Relaxed structures from a DFT study of interstitial H near the interface of HfO2 on GaN(0001)

They can include metastable forms and reference structures, such as a clean host or a free molecule. Learned potentials proposed many of the starting structures, and made any amorphous part.

A periodic cell (Ga75H5Hf36N75O73, charge +1), relaxed in r2SCAN:
264
Lattice="11.4785 0 0 -0.4415 11.47 0 0.3635 -0.1144 23.3649" pbc="T T T"
N 6.72 0.42 0.08
N 8.956 2.613 0.083
N 5.78 3.38 0.075
N 2.575 3.973 0.105
N 11.015 4.692 0.105
N 4.899 6.38 0.116
N 1.864 7.007 0.083
N 1.02 10.285 0.072
N 0.578 1.592 0.178
N 7.986 5.63 0.234
N 10.259 7.883 0.202
N 6.962 8.64 0.174
N 4.155 9.347 0.208
N 9.335 10.973 0.269
N 3.681 0.989 0.371
Ga 0.674 8.457 0.573
Ga 8.745 9.156 0.557
Ga 4.376 4.571 0.716
Ga 9.817 6.013 0.717
Ga 8.476 0.866 0.785
Ga 10.742 2.903 0.816
Ga 7.541 3.785 0.778
Ga 1.281 5.263 0.78
Ga 5.819 10.085 0.835
Ga 2.816 10.614 0.764
Ga 5.401 1.635 0.871
Ga 2.254 2.206 0.894
Ga 6.627 6.864 0.931
Ga 3.567 7.601 0.877
Ga -0.327 11.392 0.97
Ga 10.251 7.932 2.576
N 0.591 8.421 2.616
N 8.853 9.19 2.627
N 8.475 0.772 2.75
N 4.45 4.58 2.718
N 1.362 5.329 2.749
N 9.781 6.092 2.711
N 5.39 1.549 2.803
N 2.273 2.264 2.83
N 10.684 3.016 2.787
N 7.585 3.83 2.752
N 6.677 6.866 2.837
N 3.584 7.623 2.809
N 5.833 9.979 2.792
N 2.737 10.677 2.757
N -0.37 11.416 2.869
Ga 6.718 0.278 3.429
Ga 3.618 0.989 3.408
Ga 8.908 2.546 3.411
Ga 5.803 3.344 3.396
Ga 2.702 4.066 3.402
Ga 11.096 4.816 3.408
Ga 8.029 5.605 3.426
Ga 4.896 6.339 3.425
Ga 1.808 7.106 3.394
Ga 7.141 8.671 3.4
Ga 4.063 9.421 3.401
Ga 0.991 10.154 3.421
Ga 9.316 10.924 3.406
Ga 0.51 1.756 3.461
H 10.158 7.838 4.596
N 6.708 0.241 5.371
N 3.606 0.993 5.358
N 0.501 1.757 5.401
N 8.905 2.531 5.375
N 5.807 3.314 5.351
N 2.705 4.071 5.362
N 11.091 4.823 5.375
N 8.023 5.597 5.379
N 4.92 6.358 5.373
N 1.812 7.117 5.359
N 7.142 8.653 5.361
N 4.049 9.405 5.36
N 0.954 10.153 5.375
N 9.327 10.922 5.363
N 10.207 7.876 5.605
Ga 8.465 0.745 6.019
Ga 5.377 1.514 5.974
Ga 2.28 2.272 5.986
Ga 10.666 3.037 6.038
Ga 7.573 3.803 6.001
Ga 4.478 4.576 5.995
Ga 1.379 5.334 6.019
Ga 6.685 6.875 6.016
Ga 3.591 7.628 6.003
Ga 5.808 9.924 6.003
Ga 2.729 10.68 5.999
Ga 11.097 11.435 6.007
Ga 9.767 6.039 6.093
Ga 0.548 8.395 6.074
Ga 8.849 9.194 6.093
N 5.388 1.494 7.912
N 2.281 2.27 7.93
N 4.491 4.573 7.937
N 2.717 10.676 7.946
N 11.537 -0.02 7.959
N 8.472 0.724 7.972
N 10.674 3.046 8.012
N 7.587 3.8 7.952
N 1.379 5.334 7.985
N 9.774 6.088 8.029
N 6.681 6.877 7.977
N 3.579 7.625 7.965
N 0.494 8.383 8.013
N 8.886 9.164 8.027
N 5.805 9.91 7.953
Ga 3.622 1.002 8.542
Ga 5.808 3.274 8.54
Ga 6.694 0.216 8.592
Ga 0.536 1.749 8.606
Ga 8.894 2.506 8.594
Ga 2.731 4.047 8.556
Ga 7.992 5.589 8.617
Ga 4.907 6.355 8.605
Ga 1.827 7.115 8.634
Ga 4.045 9.409 8.602
Ga 0.945 10.188 8.588
Ga 11.103 4.836 8.674
Ga 10.195 7.881 8.679
Ga 7.117 8.663 8.666
Ga 9.356 10.938 8.671
N 6.701 0.2 10.538
N 3.645 1.007 10.464
N 5.815 3.255 10.464
N 2.766 4.035 10.492
N 0.936 10.196 10.518
N 0.567 1.761 10.58
N 8.893 2.481 10.565
N 7.974 5.583 10.559
N 4.88 6.355 10.571
N 1.799 7.112 10.612
N 10.184 7.878 10.633
N 7.113 8.677 10.614
N 4.031 9.414 10.557
N 9.379 10.934 10.629
N 11.107 4.852 10.678
Ga 2.373 2.264 11.139
Ga 10.674 3.022 11.093
Ga 7.547 3.777 11.071
Ga 4.529 4.527 11.131
Ga 0.468 8.446 11.141
Ga 2.711 10.718 11.089
Ga 8.439 0.668 11.185
Ga 5.397 1.492 11.163
Ga 1.472 5.272 11.158
Ga 6.665 6.892 11.165
Ga 3.567 7.655 11.204
Ga 11.582 -0.022 11.274
Ga 9.699 6.114 11.322
Ga 5.767 9.943 11.286
Ga 8.876 9.159 11.374
O 10.599 2.792 12.942
O 7.513 3.662 12.937
H 8.851 9.249 12.924
O 2.509 11.03 12.869
O 5.374 1.287 12.965
O 2.512 2.388 13.03
O 4.818 4.224 12.955
O 2.073 5.26 12.964
O 6.408 6.894 13.004
O 0.629 8.623 13.013
O 0.339 0.077 13.143
O 8.306 0.601 13.107
O 9.237 6.224 13.095
O 3.387 7.865 13.089
O 5.633 9.928 13.144
Hf 8.817 2.458 13.917
Hf 1.538 7.038 13.902
Hf 0.704 1.928 13.997
Hf 6.457 5.099 14.1
Hf 3.933 0.824 14.169
Hf 5.134 8.032 14.193
Hf 1.243 10.196 14.338
Hf 3.362 4.34 14.351
O 4.711 6.026 14.632
Hf 6.888 11.067 14.637
O 11.443 5.976 14.695
Hf 9.436 6.17 15.029
O 6.817 8.99 14.977
O 8.957 4.096 15.07
O 1.898 0.806 15.164
O 1.494 3.407 15.209
O 3.101 10.434 15.163
O 10.468 1.824 15.374
O 2.421 5.911 15.445
O 5.579 0.384 15.549
O 7.767 1.697 15.539
O 3.992 2.532 15.457
O 1.458 8.273 15.492
O 7.442 6.327 15.595
O 6.048 4.091 15.789
O -0.145 10.158 15.794
O 8.551 10.699 15.875
O 4.301 8.366 16.129
Hf 0.703 4.94 16.34
O 9.703 7.925 16.251
Hf 10.703 0.162 16.674
Hf 6.019 2.215 16.704
Hf 7.832 8.812 16.656
Hf 9.369 3.121 16.917
O 9.988 5.241 16.88
Hf 4.205 10.385 16.852
Hf 2.519 2.194 17.03
Hf 2.998 7.119 17.015
O 6.25 10.156 17.133
Hf 0.012 8.592 17.16
O 4.661 5.85 17.321
O 2.429 4.338 17.377
Hf 6.692 5.447 17.431
O 0.698 6.586 17.544
O 0.851 1.168 17.55
O 7.544 3.436 17.605
O 11.405 3.567 17.595
O 3.555 0.501 17.693
O 6.899 7.489 17.926
O 2.061 8.89 17.866
O 9.803 1.413 18.049
O 4.433 2.814 18.097
O 10.65 10.18 18.197
O 6.114 0.905 18.354
O 8.215 9.551 18.673
Hf 3.839 4.703 18.792
O 8.431 5.788 18.833
O 4.43 9.821 18.844
Hf 10.409 5.616 18.867
O 3.076 6.71 19.09
Hf 11.538 2.236 19.176
O 10.391 7.643 19.191
Hf 6.388 10.554 19.156
O 2.156 2.667 19.321
O 5.877 4.828 19.253
Hf 4.309 1.135 19.611
O 10.072 3.708 19.613
Hf 7.932 7.578 19.719
Hf 2.846 8.953 19.712
Hf 9.651 10.456 19.953
O 11.386 0.55 20.314
O 2.338 10.758 20.313
O 8.36 0.147 20.429
O 6.444 8.909 20.43
O 5.7 0.036 20.738
O 5.53 2.49 20.697
O 1.345 5.095 20.676
O 1.33 7.892 20.826
O 3.896 4.688 20.948
O 10.071 5.873 21.119
O 3.979 7.947 21.126
O 9.029 8.746 21.064
Hf 6.159 4.383 21.157
O 6.889 6.449 21.175
O 11.179 9.849 21.248
O 11.676 2.824 21.271
O 7.931 3.383 21.254
Hf 2.636 6.419 21.34
Hf 10.833 7.819 21.292
O 2.958 1.484 21.359
Hf 2.136 3.335 21.429
Hf 7.078 1.309 21.481
Hf 1.441 -0.034 21.597
Hf 9.985 3.882 21.642
Hf 5.765 8.014 22.034
H 8.222 5.735 22.606
H 9.809 10.953 22.628
H 3.991 0.977 22.717

A periodic cell (Ga75H5Hf36N75O73, net moment 1 μB), relaxed in r2SCAN:
264
Lattice="11.4785 0 0 -0.4415 11.47 0 0.3635 -0.1144 23.3649" pbc="T T T"
N 6.719 0.427 0.067
N 8.955 2.616 0.062
N 5.779 3.385 0.058
N 2.572 3.976 0.094
N 11.012 4.697 0.086
N 4.899 6.384 0.1
N 1.862 7.009 0.072
N 1.02 10.29 0.058
N 0.58 1.596 0.158
N 7.989 5.633 0.218
N 10.261 7.886 0.169
N 6.965 8.644 0.161
N 4.157 9.35 0.196
N 9.334 10.977 0.257
N 3.682 0.991 0.361
Ga 0.668 8.46 0.569
Ga 8.75 9.155 0.558
Ga 4.375 4.575 0.708
Ga 9.819 6.024 0.708
Ga 8.475 0.87 0.776
Ga 10.74 2.907 0.804
Ga 7.542 3.789 0.769
Ga 1.277 5.266 0.774
Ga 5.822 10.09 0.828
Ga 2.815 10.615 0.758
Ga 5.402 1.64 0.864
Ga 2.254 2.208 0.887
Ga 6.631 6.867 0.924
Ga 3.564 7.604 0.871
Ga -0.329 11.397 0.96
Ga 10.249 7.933 2.613
N 0.591 8.425 2.605
N 8.851 9.194 2.618
N 8.474 0.777 2.74
N 7.583 3.833 2.741
N 4.449 4.583 2.707
N 1.36 5.332 2.739
N 9.78 6.091 2.697
N 2.736 10.68 2.749
N 5.389 1.553 2.795
N 2.272 2.267 2.821
N 10.684 3.018 2.774
N 6.677 6.87 2.829
N 3.583 7.625 2.802
N 5.831 9.983 2.784
N -0.371 11.42 2.858
Ga 6.717 0.281 3.424
Ga 3.618 0.991 3.403
Ga 8.907 2.55 3.405
Ga 5.803 3.347 3.391
Ga 2.702 4.069 3.397
Ga 11.094 4.817 3.403
Ga 8.028 5.607 3.42
Ga 4.896 6.341 3.421
Ga 1.807 7.108 3.39
Ga 7.139 8.675 3.397
Ga 4.061 9.424 3.398
Ga 0.99 10.157 3.416
Ga 9.315 10.928 3.401
Ga 0.509 1.758 3.456
H 10.16 7.848 4.603
N 5.807 3.316 5.346
N 6.707 0.243 5.367
N 3.605 0.995 5.354
N 0.501 1.759 5.396
N 8.904 2.533 5.369
N 2.705 4.073 5.357
N 11.09 4.824 5.37
N 8.023 5.599 5.375
N 4.92 6.36 5.369
N 1.811 7.119 5.355
N 7.141 8.656 5.359
N 4.048 9.408 5.357
N 0.953 10.155 5.371
N 9.327 10.924 5.359
N 10.206 7.879 5.616
Ga 8.465 0.748 6.017
Ga 5.376 1.517 5.971
Ga 2.279 2.275 5.984
Ga 10.665 3.039 6.036
Ga 7.573 3.806 5.998
Ga 4.477 4.578 5.992
Ga 1.378 5.336 6.017
Ga 6.685 6.877 6.015
Ga 3.59 7.63 6.001
Ga 5.806 9.926 6.001
Ga 2.727 10.682 5.997
Ga 11.096 11.438 6.005
Ga 9.766 6.04 6.093
Ga 0.549 8.398 6.076
Ga 8.846 9.198 6.094
N 5.386 1.497 7.912
N 2.279 2.273 7.931
N 4.488 4.575 7.937
N 2.714 10.679 7.946
N 11.535 -0.017 7.96
N 8.469 0.727 7.973
N 10.673 3.048 8.012
N 7.585 3.803 7.952
N 1.378 5.336 7.986
N 9.773 6.09 8.032
N 6.679 6.88 7.979
N 3.577 7.628 7.966
N 0.493 8.386 8.017
N 8.883 9.168 8.031
N 5.803 9.913 7.954
Ga 3.62 1.004 8.539
Ga 5.806 3.277 8.538
Ga 6.692 0.219 8.592
Ga 0.534 1.752 8.606
Ga 8.893 2.509 8.594
Ga 2.729 4.051 8.556
Ga 7.991 5.592 8.617
Ga 4.905 6.357 8.603
Ga 1.825 7.117 8.635
Ga 4.043 9.412 8.601
Ga 0.943 10.19 8.589
Ga 11.101 4.838 8.675
Ga 10.192 7.883 8.68
Ga 7.115 8.666 8.666
Ga 9.354 10.941 8.671
N 6.699 0.201 10.541
N 3.643 1.008 10.464
N 5.814 3.256 10.465
N 2.766 4.037 10.495
N 0.933 10.196 10.521
N 0.567 1.761 10.586
N 8.892 2.481 10.569
N 7.972 5.585 10.563
N 4.878 6.357 10.573
N 1.798 7.113 10.618
N 10.18 7.879 10.639
N 7.111 8.681 10.617
N 4.03 9.417 10.56
N 9.377 10.937 10.634
N 11.105 4.854 10.685
Ga 2.373 2.266 11.136
Ga 10.672 3.024 11.092
Ga 7.546 3.778 11.069
Ga 4.529 4.529 11.131
Ga 0.465 8.446 11.143
Ga 2.708 10.719 11.088
Ga 8.437 0.67 11.186
Ga 5.395 1.495 11.16
Ga 1.47 5.273 11.162
Ga 6.663 6.895 11.162
Ga 3.566 7.658 11.203
Ga 11.579 -0.021 11.275
Ga 9.697 6.115 11.328
Ga 5.765 9.945 11.288
Ga 8.873 9.162 11.376
O 10.596 2.795 12.946
O 7.512 3.662 12.939
H 8.846 9.255 12.927
O 2.507 11.029 12.871
O 5.369 1.294 12.964
O 2.518 2.382 13.032
O 4.824 4.229 12.959
O 2.084 5.258 12.969
O 6.407 6.901 13.005
O 0.627 8.628 13.018
O 0.337 0.076 13.148
O 8.302 0.602 13.115
O 9.221 6.222 13.102
O 3.384 7.871 13.093
O 5.628 9.935 13.15
Hf 8.816 2.458 13.918
Hf 1.539 7.038 13.896
Hf 0.705 1.929 13.991
Hf 6.463 5.106 14.094
Hf 3.929 0.83 14.164
Hf 5.132 8.037 14.191
Hf 1.241 10.196 14.339
Hf 3.371 4.345 14.355
O 4.715 6.033 14.633
Hf 6.888 11.066 14.644
O 11.443 5.973 14.69
Hf 9.438 6.167 15.032
O 6.82 8.987 14.974
O 8.952 4.096 15.074
O 1.891 0.809 15.167
O 1.5 3.408 15.202
O 3.097 10.44 15.166
O 10.467 1.823 15.371
O 2.421 5.912 15.443
O 5.577 0.393 15.544
O 7.769 1.699 15.547
O 3.992 2.533 15.462
O 1.462 8.268 15.493
O 7.445 6.332 15.6
O 6.047 4.097 15.783
O -0.147 10.15 15.795
O 8.554 10.695 15.871
O 4.301 8.375 16.128
Hf 0.704 4.936 16.334
O 9.702 7.921 16.251
Hf 10.707 0.161 16.667
Hf 6.013 2.222 16.7
Hf 7.831 8.807 16.652
Hf 4.207 10.396 16.848
Hf 9.367 3.119 16.92
O 9.998 5.232 16.879
Hf 2.51 2.197 17.033
Hf 2.995 7.128 17.008
O 6.254 10.165 17.12
Hf 0.007 8.589 17.169
O 4.658 5.852 17.312
O 2.428 4.34 17.375
Hf 6.688 5.452 17.43
O 0.697 6.581 17.544
O 0.852 1.149 17.554
O 7.539 3.442 17.606
O 11.418 3.54 17.567
O 3.553 0.506 17.691
O 6.885 7.497 17.925
O 2.05 8.893 17.867
O 9.8 1.408 18.045
O 4.432 2.821 18.096
O 10.645 10.184 18.194
O 6.109 0.907 18.343
O 8.21 9.556 18.666
Hf 3.837 4.713 18.789
O 8.433 5.805 18.817
O 4.431 9.819 18.833
Hf 10.413 5.634 18.862
O 3.079 6.719 19.079
Hf 6.386 10.559 19.15
Hf 11.536 2.236 19.169
O 10.404 7.66 19.169
O 2.15 2.659 19.308
O 5.873 4.84 19.251
Hf 4.305 1.145 19.609
O 10.074 3.716 19.59
Hf 7.924 7.586 19.716
Hf 2.845 8.957 19.708
Hf 9.649 10.462 19.946
O 11.379 0.557 20.315
O 2.345 10.765 20.309
O 8.355 0.152 20.419
O 6.44 8.915 20.426
O 5.698 0.044 20.728
O 5.531 2.498 20.687
O 1.358 5.096 20.653
O 1.333 7.892 20.817
O 3.896 4.69 20.943
O 9.031 8.75 21.048
O 10.075 5.881 21.092
O 3.978 7.95 21.117
O 7.931 3.393 21.237
Hf 6.155 4.392 21.16
O 6.891 6.454 21.166
O 11.185 9.854 21.23
O 2.959 1.495 21.348
O 11.67 2.835 21.255
Hf 2.639 6.423 21.341
Hf 10.837 7.829 21.29
Hf 2.131 3.341 21.43
Hf 7.077 1.318 21.474
Hf 1.442 -0.03 21.593
Hf 9.982 3.89 21.63
Hf 5.762 8.021 22.037
H 8.22 5.741 22.591
H 9.804 10.958 22.615
H 3.996 0.977 22.708

A periodic cell (Ga75H5Hf36N75O73, net moment 1 μB), relaxed in r2SCAN:
264
Lattice="11.4785 0 0 -0.4415 11.47 0 0.3635 -0.1144 23.3649" pbc="T T T"
N 6.725 0.418 0.067
N 8.955 2.598 0.061
N 5.785 3.368 0.065
N 2.573 3.964 0.091
N 10.981 4.721 0.13
N 4.909 6.366 0.085
N 1.842 7.021 0.114
N 10.255 7.871 0.081
N 1.003 10.256 0.091
N 0.572 1.581 0.166
N 7.005 8.631 0.191
N 4.176 9.349 0.189
N 8.021 5.632 0.253
N 9.332 10.922 0.313
N 3.677 0.972 0.357
Ga 4.377 4.559 0.7
Ga 0.56 8.435 0.661
Ga 8.819 9.075 0.706
Ga 2.806 10.591 0.746
Ga 8.488 0.843 0.769
Ga 10.737 2.906 0.799
Ga 7.553 3.783 0.766
Ga 1.265 5.249 0.76
Ga 9.844 6.107 0.812
Ga 3.577 7.604 0.831
Ga 5.848 10.078 0.823
Ga 5.401 1.621 0.862
Ga 2.249 2.193 0.878
Ga 6.64 6.854 0.924
Ga -0.336 11.381 0.974
N 8.473 0.76 2.739
N 7.582 3.812 2.741
N 4.447 4.566 2.703
N 1.367 5.307 2.734
N 0.521 8.395 2.679
N 8.886 9.133 2.712
N 2.732 10.662 2.745
N 5.385 1.536 2.795
N 2.271 2.249 2.817
N 10.683 2.999 2.775
N 9.788 6.101 2.772
N 6.674 6.849 2.834
N 3.615 7.622 2.774
N 5.833 9.974 2.783
N -0.373 11.409 2.873
Ga 1.843 7.108 3.228
Ga 6.718 0.27 3.418
Ga 3.615 0.974 3.395
Ga 8.905 2.531 3.4
Ga 5.805 3.329 3.385
Ga 2.704 4.047 3.386
Ga 11.09 4.791 3.396
Ga 8.029 5.582 3.419
Ga 4.902 6.319 3.403
Ga 10.227 7.898 3.366
Ga 7.134 8.66 3.398
Ga 4.066 9.423 3.378
Ga 0.986 10.14 3.412
Ga 9.309 10.91 3.404
Ga 0.507 1.743 3.453
H 0.724 6.811 4.97
N 5.81 3.304 5.343
N 1.669 7.062 5.306
N 4.024 9.388 5.345
N 6.698 0.229 5.364
N 3.609 0.977 5.351
N 0.497 1.764 5.397
N 8.897 2.519 5.366
N 2.721 4.033 5.354
N 11.101 4.815 5.377
N 8.014 5.59 5.375
N 4.886 6.342 5.358
N 10.226 7.888 5.356
N 7.121 8.639 5.36
N 0.952 10.184 5.374
N 9.321 10.92 5.363
Ga 11.519 -0.015 6.004
Ga 8.457 0.732 6.016
Ga 5.376 1.507 5.97
Ga 2.281 2.239 5.988
Ga 10.647 3.032 6.036
Ga 7.577 3.798 5.997
Ga 4.482 4.552 5.996
Ga 9.774 6.101 6.027
Ga 6.679 6.862 6.007
Ga 3.641 7.639 6.016
Ga 8.875 9.148 6.025
Ga 5.806 9.917 5.998
Ga 2.721 10.679 6.003
Ga 1.391 5.196 6.085
Ga 0.433 8.498 6.101
N 5.379 1.489 7.911
N 2.274 2.261 7.934
N 7.581 3.794 7.949
N 4.481 4.563 7.938
N 3.55 7.614 7.946
N 5.788 9.904 7.948
N 2.707 10.672 7.949
N 11.527 -0.018 7.959
N 8.459 0.717 7.971
N 10.663 3.043 8.011
N 1.376 5.315 8.011
N 9.77 6.101 7.988
N 6.661 6.869 7.968
N 0.473 8.39 8.017
N 8.881 9.152 7.986
Ga 3.618 0.996 8.548
Ga 5.806 3.267 8.541
Ga 6.684 0.21 8.592
Ga 0.525 1.749 8.612
Ga 8.885 2.497 8.594
Ga 2.734 4.028 8.58
Ga 7.991 5.589 8.594
Ga 4.896 6.342 8.604
Ga 1.801 7.111 8.632
Ga 7.113 8.658 8.643
Ga 4.032 9.408 8.604
Ga 0.934 10.198 8.6
Ga 11.075 4.836 8.669
Ga 10.17 7.877 8.677
Ga 9.343 10.924 8.654
N 6.691 0.195 10.539
N 3.638 1.001 10.47
N 5.808 3.25 10.466
N 2.761 4.028 10.509
N 7.969 5.583 10.543
N 0.926 10.195 10.526
N 0.559 1.758 10.587
N 8.886 2.475 10.565
N 4.868 6.352 10.568
N 1.788 7.111 10.608
N 10.171 7.876 10.632
N 7.106 8.677 10.597
N 4.02 9.408 10.556
N 9.369 10.928 10.621
N 11.095 4.852 10.677
Ga 2.365 2.257 11.147
Ga 10.665 3.022 11.092
Ga 7.542 3.778 11.061
Ga 4.525 4.523 11.14
Ga 0.454 8.444 11.144
Ga 2.702 10.713 11.097
Ga 8.431 0.664 11.183
Ga 5.391 1.489 11.168
Ga 1.461 5.269 11.165
Ga 6.659 6.892 11.15
Ga 3.558 7.651 11.206
Ga 11.567 -0.024 11.279
Ga 9.688 6.112 11.324
Ga 5.761 9.937 11.281
Ga 8.863 9.158 11.368
O 10.59 2.801 12.945
O 7.508 3.666 12.928
H 8.832 9.249 12.919
O 2.496 11.029 12.876
O 5.363 1.286 12.971
O 2.509 2.38 13.038
O 4.821 4.227 12.963
O 2.084 5.263 12.968
O 6.401 6.903 12.992
O 0.617 8.633 13.016
O 8.297 0.608 13.109
O 9.208 6.223 13.094
O 3.381 7.873 13.089
O 5.62 9.932 13.14
O 0.323 0.084 13.15
Hf 8.807 2.467 13.917
Hf 1.534 7.046 13.896
Hf 0.697 1.938 13.998
Hf 6.468 5.111 14.093
Hf 3.915 0.833 14.171
Hf 5.134 8.043 14.189
Hf 3.374 4.356 14.363
Hf 1.227 10.2 14.35
O 4.715 6.039 14.627
Hf 6.877 11.084 14.643
O 11.437 5.98 14.68
Hf 9.432 6.187 15.027
O 6.819 9.004 14.97
O 8.929 4.108 15.068
O 1.875 0.813 15.171
O 1.492 3.416 15.209
O 3.081 10.452 15.175
O 10.458 1.85 15.38
O 2.42 5.924 15.438
O 5.561 0.399 15.548
O 7.749 1.704 15.532
O 3.984 2.54 15.465
O 1.454 8.278 15.49
O 7.436 6.34 15.589
O 6.035 4.105 15.779
O 11.325 10.162 15.81
O 8.551 10.723 15.868
O 4.298 8.387 16.121
O 9.698 7.943 16.235
Hf 0.701 4.952 16.331
Hf 7.835 8.838 16.649
Hf 10.709 0.181 16.677
Hf 6.005 2.232 16.7
Hf 9.365 3.141 16.918
O 9.992 5.255 16.858
Hf 4.197 10.401 16.856
Hf 2.516 2.216 17.046
Hf 2.986 7.142 17.006
O 6.246 10.181 17.118
Hf -0.003 8.595 17.19
O 4.657 5.868 17.309
O 2.432 4.354 17.369
Hf 6.685 5.467 17.424
O 0.715 6.595 17.529
O 0.842 1.198 17.556
O 7.535 3.453 17.595
O 11.397 3.6 17.611
O 3.551 0.52 17.707
O 6.896 7.514 17.912
O 2.058 8.913 17.867
O 9.798 1.432 18.05
O 4.431 2.837 18.104
O 10.65 10.212 18.204
O 6.117 0.926 18.344
O 8.213 9.588 18.654
Hf 3.835 4.739 18.793
O 8.431 5.806 18.801
O 4.439 9.838 18.842
Hf 10.411 5.626 18.859
O 3.078 6.734 19.073
O 10.411 7.662 19.116
Hf 6.392 10.581 19.15
Hf 11.528 2.261 19.192
O 2.142 2.702 19.316
O 5.873 4.862 19.252
Hf 4.322 1.159 19.619
O 10.062 3.721 19.624
Hf 7.941 7.597 19.697
Hf 2.862 8.951 19.714
Hf 9.648 10.493 19.951
O 11.396 0.58 20.328
O 2.354 10.745 20.344
O 8.36 0.181 20.422
O 6.455 8.932 20.422
O 5.711 0.066 20.734
O 5.542 2.519 20.688
O 1.359 5.124 20.686
O 1.348 7.909 20.826
O 3.897 4.711 20.947
O 9.041 8.764 21.005
O 10.069 5.905 21.061
O 4.005 7.935 21.12
Hf 6.157 4.424 21.163
O 6.915 6.47 21.159
O 11.178 9.874 21.234
O 2.961 1.498 21.338
O 11.677 2.872 21.281
O 7.93 3.429 21.259
Hf 10.84 7.844 21.288
Hf 2.145 3.353 21.415
Hf 2.633 6.446 21.383
Hf 7.088 1.347 21.487
Hf 1.445 -0.041 21.613
Hf 9.984 3.93 21.659
Hf 5.801 8.029 22.032
H 8.283 5.758 22.627
H 3.996 0.963 22.703
H 9.8 10.812 22.666
